Calculated properties

| Formula | System | Theory | Remark | Result |
|---|---|---|---|---|
| silylation channel of the gas-phase CuI + SiH4 reaction leading to Cu(SiH3) + HI | - | CCSD(T)//ωB97X-D3(BJ) | not checked against measurements | ΔH of reaction at 298 K 107.3 kJ mol⁻¹ |
| InGaZnO4 quenched into the amorphous state at 3 K ps⁻¹ | O atom (bonded to 1 In, 2 Ga and 1 Zn at 1.88 to 2.45 Å), quenched structure 1, no defects | LAK on r2SCAN geometries | such values missed their lab check; a learned potential made the glass | ¹⁷O quadrupole coupling constant (C_Q) -4.93 MHz |